{"compound": "orthorhombic N3VZn2", "space_group": "No. 36", "system": "vacancy on the N sublattice (v_{N}), Wyckoff site 8b, x = 0.15, y = 0.18, z = 0.39", "method": "HSE", "charge-state transition level (1-/0) referenced to the VBM [eV]": 1.93, "charge-state transition level (1-/0) under the CBM [eV]": 0.42}
{"compound": "monoclinic AsF2Mn", "space_group": "No. 11", "method": "r2SCAN+U+rVV10", "density of states effective mass of holes [m_0]": 2.9, "effective density of states in the valence band at 300 K [cm⁻³]": 1.3e+20, "E(VB) − E(VB−1) in the spin channel of the valence-band maximum [eV]": 0.00}